{"compound": "non-crystalline In–Ga–Zn oxide with [In]:[Ga]:[Zn] = 1:3:2", "system": "O atom (bonded to 3 Ga; 2.64 Å from the defect) at interstitial H (charge +1; as a hydroxyl; nearest metals Zn at 2.3 Å, Ga at 2.3 Å, Zn at 2.8 Å, Ga at 2.9 Å and Ga at 3.0 Å)", "method": "LAK on r2SCAN geometries", "remark": "such values missed their lab check; a learned potential made the glass; includes a lasting rearrangement of the glass", "electric quadrupole coupling constant C_Q of the O-17 nucleus [MHz]": 3.40}
{"compound": "clean, dimerized Si0.5Ge0.5(100) with p(2x2) dimer buckling", "system": "Si atom (in H6NSi2; bonded to 3 H and N; one of 2 alike) of reacted trisilylamine (split into SiH3 (on Ge) and H6NSi2 (on Si)), adsorbed at a surface density of 0.82 × 10¹⁴ per cm²", "method": "PBEsol ΔSCF on r2SCAN+rVV10 geometries", "remark": "not checked against measurements; one random arrangement of the alloy; other products may be lower", "Si 2p3/2 core-level shift (CLS) referenced to Si coordinated by 3 H and N in gas-phase SiH3(NSi2H6) [eV]": -1.53}
{"compound": "gaseous Gd(C13H32N3Si2)(hmds)2 (C13H32N3Si2 has SMILES CC(C)N=C([N-]C(C)C)N([Si](C)(C)C)[Si](C)(C)C)", "system": "derived from a hypothetical crystal (space group P21/c, 4 formula units per primitive cell) with the packing of the Ce analogue", "method": "rev-vdW-DF2", "total dipole moment μ_tot [D]": 3.77, "mean r(Gd–N) [Å]": 2.311}
{"compound": "aqueous acid–base equilibrium [B(C3H3O4)(OH)2(H2O)] ⇌ [B(C3H2O4)(OH)2]⁻ + H⁺ + H2O", "system": "ligand, in any protonation state: malonate", "method": "r2SCAN-D4/SMD//B3LYP-D4 with 12 explicit outer waters", "remark": "the same calculation in ωB97M-V/SMD missed its lab check; the method's mean absolute error on like measurements is 2.6 log units", "negative base-10 logarithm of the acid dissociation constant at 25 °C": -3.4}
{"compound": "amorphous SiO2 with 4.1 OH per nm²", "system": "band of the bend of OH bonded to Si (mixed with the motion of the slab's own bonds; the higher in wavenumber of 2 such; one mode per cell) at the reacting site before the step O-H* + SiMe3Cl → O-SiMe2Cl* + CH4, 1.5 nm² cell", "method": "GGA-PBEsol", "remark": "not checked against measurements; one small patch, and a learned potential made the glass; less sure, as it couples to atoms that were held", "IR intensity per cell with the field normal to the surface [km/mol]": 76}
{"compound": "wurtzite AlN co-doped with Ca (16.7% of cation sites) and Si (16.7% of cation sites)", "system": "(0001) film, -1% biaxial strain, Al32Ca8Si8N48 SQS cell, homogeneous polarization switching via the h-BN-like structure", "method": "LDA", "remark": "not checked against measurements", "energy barrier to polarisation reversal, ΔEb [meV per formula unit]": 509.5, "ΔE(reversed − initial), same dopant site occupancy [meV per formula unit]": -9.7, "Psp (half the switching charge along c) [μC/cm2]": 133.5}
{"compound": "reaction MoBr4* + SiI3* → MoBr3* + SiBrI3* on hexagonal MoSi2(10-11) with Si termination", "method": "harmonic transition-state theory on RPBE//rev-vdW-DF2", "remark": "the surface itself rearranges; an adsorbate has partly split; close to its periodic image, so may depend on the cell's size; the path's real top is probably higher; only an estimate, as no saddle converged; further bonds break past the saddle", "log10(kf/s⁻¹) at 200 °C, per site at unit coverages": 4.1, "log10(kf/s⁻¹) at 300 °C, per site at unit coverages": 5.6, "log10(kf/s⁻¹) at 400 °C, per site at unit coverages": 6.7}
{"compound": "non-crystalline In-Ga oxide of metal composition In:Ga = 1:2", "system": "O atom (bonded to 2 In and 1 Ga; 3.97 Å from the defect) at interstitial H (charge -1; as H on metal; nearest metals In at 1.8 Å, In at 1.9 Å, Ga at 2.6 Å, Ga at 3.0 Å and Ga at 3.1 Å)", "method": "LAK on r2SCAN geometries", "remark": "such values missed their lab check; a learned potential made the glass; usually not the lowest form at this charge; includes a lasting rearrangement of the glass", "electric quadrupole coupling constant C_Q of the O-17 nucleus [MHz]": 3.10}
{"compound": "short-circuited TiN(111)/ZrO2(001)/TiN(111) capacitor with a polar Pca2_1 film and Ti-terminated electrodes", "system": "8 cation planes thick, rock-salt TiN strained to fit the film, abrupt single-domain model, polarization counted from cubic fluorite, with 1/2 O added and 1/2 H added for each outermost cation at its top interface, polarized toward the top interface", "method": "HSE06 band edges on the r2SCAN+rVV10 line-up", "remark": "this method missed its lab check", "electron injection barrier at the electrode from which the polarization points away [eV]": 1.28, "electron Schottky barrier height with polarization pointing toward the interface [eV]": 1.09, "depth of the valence-band maximum below the electrode Fermi level (P away from the interface) [eV]": 4.31, "hole barrier Φh at the interface with positive bound polarization charge [eV]": 4.50}
{"compound": "Ru", "space_group": "P63/mmc", "system": "adsorbed atomic P on the (0001) surface, unreconstructed, with the B step (close-packed, with a triangular microfacet), on the vicinal (01-19) surface with terraces 10.5 Å wide on average, between A and B steps in turn, one P per 8.1 Å of step, with P in the terrace's middle, in an fcc hollow, bonded to 3 Ru of the terrace", "method": "GGA-PBEsol", "height relative to the unrelaxed terrace [Å]": 1.72, "closest P-Ru contact [Å]": 2.31}
{"compound": "[VCl5(H2O)]- (solvent: water)", "system": "octahedral, S = 1/2", "method": "B3LYP-D4/C-PCM with no outer waters", "smallest bond length between V and Cl [Å]": 2.253, "length of the longest vanadium–chlorine bond [Å]": 2.345, "V–O distance to the aqua ligand [Å]": 2.200}
{"compound": "Si", "space_group": "#227", "system": "Au interstitial at the 90° Shockley partial dislocation, Burgers vector 1/6⟨112⟩, line along ⟨110⟩, glide plane (111), core structure: glide set, with the double-period reconstruction, one defect per 15.4 Å of line", "method": "r²SCAN", "remark": "this method missed its lab check", "defect–dislocation interaction energy at defect charge q = +1, with attraction counted as positive [eV]": 1.45, "defect–dislocation interaction energy at defect charge q = 0, with attraction counted as positive [eV]": 1.53, "defect–dislocation interaction energy at defect charge q = -1, with attraction counted as positive [eV]": 1.69}
{"compound": "SiH2OC(CH3)(CHC(CH3)(O))(ads) → SiHOC(CH3)(CHC(CH3)(O))(ads) + H(ads) on Pt(111)", "method": "harmonic transition-state theory on rev-vdW-DF2", "remark": "this method missed its lab check on barriers; the saddle is mainly another motion than the bond's breaking", "log10 of the rate constant of the forward reaction in s⁻¹ at 200 °C": 12.3, "log10 of the rate constant of the forward reaction in s⁻¹ at 300 °C": 12.4, "log10 of the rate constant of the forward reaction in s⁻¹ at 400 °C": 12.5, "log10 of the reverse rate constant in s⁻¹ at 300 °C, per site at unit coverages": 2.2}
{"compound": "inverse spinel O4SnZn2", "space_group": "#91", "system": "point defect Ir_Zn, 4a site, CN = 6 (O), d_avg = 2.13 Å", "method": "G₀W₀@r2SCAN + r2SCAN relaxation energies", "remark": "spin-orbit coupling matters here, and is left out; less sure for a partly filled d or f shell; the host's gap may be too narrow; not converged with the cell's size; not checked against measurements", "(2+/+) defect level above the top of the valence band [eV]": 1.80}
{"compound": "AlN", "system": "(B_Al + N_i) complex, charge +1, spin 1, about Cs symmetry, nucleus: N with 1 B at 1.61 Å and 3 Al at 1.90 to 1.96 Å, 2.45 Å from the atom with the most spin, mean of 2 alike", "method": "PBEsol on HSE06 geometries", "remark": "the ground state is unsure", "¹⁴N isotropic hyperfine coupling constant [MHz]": 4.74, "¹⁴N dipolar HFCC A_dip (A∥ = A_iso + 2A_dip) [MHz]": 1.39, "CQ(¹⁴N) [MHz]": 1.29, "atomic spin population (Voronoi partitioning) [electrons]": 0.050}
{"compound": "gaseous phosphorus trifluoride (PF3)", "system": "P atom (bonded to 3 F), gas phase, single molecule", "method": "CCSD(T) with a fixed core hole on r2SCAN+rVV10 geometries", "ΔBE(P 2p3/2) vs. gas-phase PH3 (reference P bonded to 3 H) [eV]": 4.72}